Computed values

When an O atom (bonded to 2 Ga and 1 Zn; 3.08 Å from the defect) at an O vacancy (charge +2; the missing O was bonded to 4 Zn; nearest metals Zn at 2.4 Å, Zn at 2.8 Å, Zn at 3.0 Å, Zn at 3.1 Å and Ga at 3.6 Å) in a-In–Ga–Zn–O with cation ratio In:Ga:Zn = 1:3:6 is calculated with HSE06 on r2SCAN geometries (remark: such values missed their lab check; a learned potential made the glass; includes a lasting rearrangement of the glass), the ¹⁷O quadrupolar coupling constant C_Q is 5.79 MHz. When an O atom (bonded to 2 In and 2 Ga at 1.85 to 2.64 Å) in amorphous indium-gallium oxide (2:1 In:Ga) (defect-free, quenched sample 7) is calculated with LAK on r2SCAN geometries (remark: such values missed their lab check; a learned potential made the glass), the ¹⁷O quadrupolar coupling constant C_Q is 3.34 MHz. When an O atom (bonded to 1 Ga and 2 Zn; 3.09 Å from the defect) at interstitial H (charge -1; as H on metal; nearest metals Zn at 1.6 Å, Zn at 1.8 Å, Ga at 2.8 Å, Zn at 2.9 Å and Zn at 2.9 Å) in amorphous gallium-zinc oxide (1:1 Ga:Zn) is calculated with LAK on r2SCAN geometries (remark: such values missed their lab check; a learned potential made the glass; usually not the lowest form at this charge), the ¹⁷O quadrupolar coupling constant C_Q is 3.29 MHz. When an O atom (bonded to 2 In and 2 Zn; 2.84 Å from the defect) at an O vacancy (charge 0; the missing O was bonded to 2 In and 2 Zn; nearest metals In at 1.5 Å, Zn at 1.9 Å, Zn at 2.4 Å, In at 2.5 Å and Zn at 2.9 Å) in amorphous indium-zinc oxide (1:2 In:Zn) is calculated with r²SCAN (remark: such values missed their lab check; a learned potential made the glass; includes a lasting rearrangement of the glass), the ¹⁷O quadrupolar coupling constant C_Q is -2.40 MHz and the quadrupole asymmetry parameter η is 0.31.